Computed values

Y-doped polar orthorhombic Hf$_{0.5}$Zr$_{0.5}$O$_2$ (Pca2₁) with Y on 6.25% of cation sites and charge-compensating vacancies on 1.56% of O sites, biaxially strained (+1%) (001) film, one Hf$_{15}$Zr$_{15}$Y$_2$O$_{63}$ special quasi-random supercell, monodomain state, direction 1 the long axis and direction 3 the polar axis, with P measured from fluorite / LDA (remark: not checked against measurements) / stiffness matrix element C44: 84 GPa / stiffness matrix element C55: 80 GPa / stiffness matrix element C66: 113 GPa
amorphous In-Ga-Zn oxide (In:Ga:Zn = 3:1:2), O atom (neighbours Ga at 1.87 Å (which has 4 O), Ga at 1.97 Å (5 O), Zn at 2.00 Å (4 O), In at 2.63 Å (6 O)), defect-free, quenched sample 4, 1 eV broadening, energy scale calibrated to ZnO's measured peak / r2SCAN with a full core hole (remark: not checked against measurements; a learned potential made the glass) / O K-edge XAS peak cross-section (1st of 2 peaks): 1.12 Mb / O K-edge XANES peak height (absolute cross section, 2nd of 2 peaks): 0.95 Mb
non-crystalline SiO$_2$ with 4.1 surface OH groups per square nanometer, reaction C3H9Si* + H2 → C3H10Si + H* at a full inhibitor layer of hexamethyldisilazane (bound by SiMe3(NHSiMe3) + H* → SiC3H9* + SiC3H11N; 2.8 per nm²), 1.45 nm² periodic slab model / HSE06-D3(BJ)//r2SCAN+rVV10 (remark: r2SCAN+rVV10 missed its lab check on layers' densities and losses; one patch of a glass that a learned potential made; the slab has a lower form) / activation barrier from the adsorbed state: 2.49 eV / TS energy relative to separated reactants: 2.45 eV / reaction energy to the adsorbed products, relative to the separated reactants: 0.74 eV / E(separated products) − E(separated reactants): 1.21 eV / byproduct desorption energy, E$_{des}$: 0.47 eV
ligand-dissociation step Mo(N(CH$_3$)$_2$)* ⟶ Mo* + N(CH$_3$)$_2$* at the Mo(321) surface / r2SCAN+rVV10//rev-vdW-DF2 (remark: the same calculation in rev-vdW-DF2 missed its lab check) / activation barrier relative to the adsorbed reactant: 0.35 eV
the aqueous cleavage of the Ga-P bond of Ga(OH)2(H2O)-PH2 (a cluster model of GaP) by water, 4 further explicit waters, in pure water, hydrolysis / ωB97M-V/SMD//B3LYP-D4 (remark: this method missed its lab check; includes the metal's uptake of water; the metal may hold too few waters) / ΔG of the reactant complex vs. separated reactants (25 °C): -9.2 kJ/mol / Gibbs energy of the first transition state relative to the separated reactants (2 H transfers, 25 °C): 65.6 kJ/mol / ΔG of INT relative to isolated reactants at 25 °C (bond uncleaved, no new non-water ligand on the metal): 10.0 kJ/mol / Gibbs free energy of the product complex relative to the separated reactants at 25 °C: -11.9 kJ/mol
low-density a-InGaZnO$_4$ (ρ = 5.53 g/cm³), O atom (neighbours Zn at 1.88 Å (which has 2 O), Zn at 1.90 Å (4 O), In at 2.14 Å (5 O); 3.37 Å from the defect) at an O vacancy holding one H (charge 0; as H on metal; the missing O was bonded to 2 In, 1 Ga and 1 Zn; nearest metals Zn at 1.6 Å, In at 2.1 Å, In at 2.7 Å, Ga at 3.2 Å and Zn at 3.5 Å) / r²SCAN (remark: not checked against measurements; a learned potential made the glass; this form is never the stable one in HSE06) / isotropic ¹⁷O hyperfine constant a$_{iso}$: -35.8 MHz / principal value of A(¹⁷O) with the smallest magnitude: -25.7 MHz / oxygen-17 principal hyperfine parameter A of intermediate magnitude: -26.2 MHz / ¹⁷O hyperfine principal value (largest in magnitude): -55.5 MHz
the reaction CH2C(C)N* → CH2CC* + N* on Si-terminated hexagonal MoSi2(10-11) / harmonic transition-state theory on r2SCAN+rVV10//rev-vdW-DF2 (remark: the same calculation in rev-vdW-DF2 missed its lab check on barriers) / lg(k$_{fwd}$/s⁻¹) at 200 °C: -2.9 / lg(k$_{fwd}$/s⁻¹) at 300 °C: 0.0 / lg(k$_{fwd}$/s⁻¹) at 400 °C: 2.1 / log10 of the backward rate constant in site⁻¹ s⁻¹ at 300 °C and unit coverages: 6.6
V (space group Im-3m), interstitial H atom, p(H$_2$) = 1 bar, compound formation neglected / RPBE on rescaled r2SCAN geometries (remark: run without spin, though r2SCAN would give the crystal moments) / log10 of the hydrogen solubility (atoms per host atom) at 800 °C: -2.1
Al1 N1 (space group P6$_3$mc), ordered alloy with Ca on 1 of 8 Al sites, wurtzite structure, neutral Al7CaN8 cell of symmetry Cm, in shear on (10-10) along [-12-10], other stresses relaxed / r²SCAN (remark: the cell distorts with no load, and only one orientation of that was followed) / bond distance r_Al–N (bond with the largest elongation, shear strain 17.5%): 1.962 Å / bond distance r_Al–N (bond with the largest elongation, shear strain 21%): 1.990 Å / bond distance r_Al–N (bond with the largest elongation, shear strain 21.9%): 2.001 Å / bond distance r_Al–N (bond with the largest elongation, shear strain 22.8%): 2.015 Å / bond distance r_Al–N (bond with the largest elongation, shear strain 24.5%): 2.136 Å
H interstitial in amorphous Ga-Zn-O (Ga:Zn = 2:1), mean of the values at the individual sites / HSE (remark: a learned potential made the glass; not checked against measurements) / E$_m$,min for one proton hop to another O, q = +1: 0.74 eV / lowest E$_b$, metal-bound H → OH, single hop, charge -1: 1.60 eV
H_i in a-In-Ga-Zn-O (In:Ga:Zn = 3:2:1), 174-atom model no. 4, E$_F$ = E$_{CBM}$, chemical potential from ½H$_2$ / DD-PBE0 (remark: a learned potential made the glass; the activation energy is too high, to judge by measurements) / E$_{form}$,min + E$_{mig}$ (long-range), charge +1: 0.37 eV
tetragonal (P42/nmc) ZrO$_2$ with Si on 6.25% of the cation sites, the dopants occupying adjacent cation planes in turn, normal to the b axis of the polar phase, Zr$_{30}$Si$_2$O$_{64}$ supercell, zero stress / HSE (remark: the same calculation in r2SCAN+rVV10 missed its lab check) / mean strain-clamped static permittivity, electronic plus ionic: 38.0 / lowest principal static dielectric constant at constant strain: 22.5 / intermediate principal value of the clamped static dielectric tensor: 40.9 / largest principal low-frequency dielectric constant, clamped (fixed strain): 50.6
initially bare amorphous Al2O3, after adsorbing 9.9 HF per nm², 1.11 nm² cell / HSE06//r2SCAN+rVV10 (remark: a rebuilt layer, which a real surface needn't reach; one patch of a glass that a learned potential made; the slab may be too thin) / energy of the highest occupied electronic state in the slab's upper half, with the vacuum level at zero: -8.44 eV / CBM of the slab's upper half vs. vacuum: -1.85 eV
amorphous Al$_2$O$_3$ sandwiched between TaN(001) electrodes, with extra oxygen at an areal density of 4.8 atoms/nm², at interface 2 / r²SCAN (remark: one small model of the interface; the same calculation in HSE06 failed its lab check on electron barriers) / valence band offset between the electrode Fermi level and the oxide VBM: 2.60 eV
a free-standing (111) film of 2 cation layers cut from polar orthorhombic (Pca21) ZrO2, polar axis c, with 1 × (OH⁻ added on the positive face and H⁺ added on the negative face) per 46 Å² cell / r2SCAN+rVV10 (remark: not checked against measurements) / bond length averaged over cation layer 1 counting inward from the face toward which the polarization points: 2.146 Å / bond length averaged over cation layer 2 counting inward from the face toward which the polarization points: 2.124 Å
Tb-doped polar orthorhombic HfO$_2$ (Pca2₁) with Tb on 12.5% of cation sites and charge-compensating vacancies on 3.12% of O sites, fully relaxed, one Hf$_{28}$Tb$_4$O$_{62}$ special quasirandom structure (SQS), single-domain, x_1 along the long axis and x_3 along P, with P referenced to fluorite / r²SCAN (remark: not checked against measurements) / stiffness matrix element C11: 332 GPa / stiffness matrix element C22: 379 GPa / stiffness matrix element C33: 384 GPa / stiffness matrix element C23: 131 GPa / stiffness matrix element C13: 109 GPa / stiffness matrix element C12: 140 GPa
Si(100)-2×1 passivated with one OH/H pair per dimer, OH aligned along one side of the row, after OH-to-Cl exchange at 1.7 nm⁻², recoil ejection of Cl from the surface, 1.18 nm² slab at 0 K, Cl launched along the outward normal from 0.10 Å below the top atom, 1 bond to substrate Si / PBEsol on r2SCAN geometries (remark: the same calculation in r2SCAN missed its lab check on differences between elements' cohesive energies) / E$_{removal}$ (neutral Cl to infinite separation, unrelaxed): 4.45 eV
Cl-covered GaAs(110) at a coverage of 3.0 Cl atoms/nm², starting from the clean surface, reaction Cl(g) → Cl(surface), in-plane supercell area: 1.35 nm2 / rev-vdW-DF2//r2SCAN+rVV10 (remark: r2SCAN+rVV10 missed its lab check on metals; a rebuilt layer, which a real surface needn't reach) / mean energy change of the reaction on going from zero to this coverage: -3.14 eV
electron-induced dipolar dissociation of gaseous HO$_2$ into H⁻ and O$_2$⁺, parent molecule: hydroperoxyl radical / B2GP-PLYP-D3(BJ)//ωB97X-D3(BJ) (remark: not checked against measurements) / thermochemical reaction threshold ΔE(0 K): 13.53 eV
gaseous V(O)Me, name: methyloxovanadium / CCSD(T)//ωB97X-D3(BJ) (remark: not checked against measurements) / AIE: 7.63 eV / EA_v: 1.10 eV / adiabatic electron affinity E$_{ea}$: 1.22 eV / anion vertical detachment energy: 1.28 eV
wurtzite GaN alloyed with Gd at 16.7% of the cation sites, uniform switching path through layered-hexagonal, (0001) film, ε$_{biax}$ = +1%, one quasirandom Ga$_{40}$Gd$_8$N$_{48}$ cell / r2SCAN+rVV10 (remark: not checked against measurements) / activation barrier for ferroelectric switching: 417.0 meV per formula unit / energy of the switched state relative to the initial state, with the dopant sites unchanged: 3.4 meV per formula unit
the aqueous cleavage of the Si-N bond of SiH(NH2)2-NHSiH3 (a cluster model of hydrogen-rich nitride or polysilazane) by HF2⁻, 3 further explicit waters, etchant at 1 mol/L, associative path / r2SCAN-D4/SMD//B3LYP-D4 (remark: this method missed its lab check) / ΔG of the reactant complex vs. separated reactants (25 °C): 15.5 kJ/mol / ΔG‡(TS1) vs. separated reactants (Si–F formation, 25 °C): 29.2 kJ/mol / ΔG of the first intermediate (adduct) vs. separated reactants at 25 °C: -43.3 kJ/mol / Gibbs free energy of TS2 (Si–F bond formation) relative to the separated reactants at 25 °C: 23.1 kJ/mol / free energy of intermediate 2 (an adduct) with respect to the isolated reactants at 25 °C: -7.5 kJ/mol / Gibbs free energy of TS3 (H transfer) relative to the separated reactants at 25 °C: 4.3 kJ/mol
gas-phase dissociation Ir(EtCp)(C2H4)2⁻ → Ir(C2H4)2⁻ + EtCp / ωB97M-V//ωB97X-D3(BJ) (remark: not checked against measurements; the ion is at best metastable) / dissociation energy D_0: 2.50 eV
MgO(100) from a bare start, with 5.7 O per nm² substituted, each by 2 F, in-plane supercell area: 1.41 nm2 / r2SCAN+rVV10 (remark: a rebuilt layer, which a real surface needn't reach; from a provisional projection) / mean F-Mg ICOHP for added fluorine bonded to 3 Mg: -1.22 eV / average covalent bond order ICOBI between F and Mg for newly added F bonded to 3 Mg: 0.10
gas-phase reaction CoCp(chd) + NH3 → Co(NH2)(chd) + CpH, chd: 1,3-cyclohexadiene / ωB97M(2)//PBE0-D3(BJ) (remark: not checked against measurements; far from the other functionals; a ground state's spin is unsure) / reaction enthalpy ΔH$_r$ at T = 298 K: 367.4 kJ/mol
gaseous AsH(CF3)⁺, singlet, rearranged, cation of: hydrido(trifluoromethyl)arsenic / ωB97X-D3(BJ) / zero-point energy correction: 0.585 eV / lowest harmonic vibrational frequency: 81 1/cm / highest harmonic vibrational frequency: 2212 1/cm
appearance of Br⁺ from gaseous SiClBrI$_2$ under electron impact (co-products: SiClI$_2$ + 2 e⁻) / CCSD(T)//ωB97X-D3(BJ) (remark: not checked against measurements) / thermochemical reaction threshold ΔE(0 K): 15.33 eV
Ru(0001) with 4.0 Cl per nm² on its terrace, etch step *RuO2Cl + *Cl → RuO2Cl2(g) (the Ru is an adatom, and takes Cl from the terrace), 1.01 nm² cell / RPBE//r2SCAN+rVV10 (remark: not checked against measurements; a structure isn't fully relaxed) / reaction energy to the adsorbed product in its lowest form found: 0.29 eV / ΔE$_{des}$ of the volatile product from its most stable adsorbed configuration located: 3.15 eV
monoclinic HfO$_2$ (space group P2$_1$/c), substitutional Tc on the Hf site, spin-polarized, total moment 2 μB at charge state -1 and 1 μB at charge state -2 / DD-r2SCAN (remark: the host also self-traps holes; such values missed their lab check) / vertical emission energy for radiative capture of a hole by the defect in charge state -2: 4.48 eV / vertical excitation energy from the VBM to the defect level, initial charge state -1: 6.25 eV
gas-phase reaction of WCl$_6$ with HN(CH$_3$)$_2$ to form W(N(CH$_3$)$_2$)Cl$_5$ by proton transfer and HCl elimination / transition-state theory with Eckart tunneling on PBE0-D3(BJ)//ωB97X-D3(BJ) (remark: the same calculation in ωB97M-V missed its lab check on rates) / log₁₀ of the rate coefficient in cm³ molecule⁻¹ s⁻¹ at 100 °C in the high-pressure limit: -24.5 / log₁₀ of the rate coefficient in cm³ molecule⁻¹ s⁻¹ at 200 °C in the high-pressure limit: -22.4 / log₁₀ of the rate coefficient in cm³ molecule⁻¹ s⁻¹ at 300 °C in the high-pressure limit: -21.0 / log₁₀ of the rate coefficient in cm³ molecule⁻¹ s⁻¹ at 400 °C in the high-pressure limit: -20.0
single indium solute atom on a substitutional site 3.8 Å below the (100) surface of iridium / BEEF-vdW on rescaled rev-vdW-DF2 geometries (remark: the same calculation in rev-vdW-DF2 missed its lab check on pure metals; the real surface reconstructs, unlike this one) / reaction energy of In-for-Ir substitution by InH$_3$ gas, with 3/2 H$_2$(g) and solid Ir as by-products: -1.38 eV
P2O5-SiO2 glass with an atomic ratio Si:P of 8:1 (model composition Si$_{32}$P$_4$O$_{74}$), reaction Si-O + HF → Si-F + H-O of one molecule with one Si-O bond, one site chosen for a low-lying TS, d(Si–O) = 1.63 Å, ∠Si–O–Si = 127°, 4 O on the attacked Si, 2 Si on the leaving O / rev-vdW-DF2 on r2SCAN+rVV10 geometries (remark: barely checked against measurements; the glass is a bond-switching model; probably about 0.2 eV too low, to judge by coupled cluster on molecules) / transition-state energy relative to the gas-phase molecule and pristine glass: 0.46 eV / barrier to reaction from the molecule's energetically most favourable state beside the bond: 0.86 eV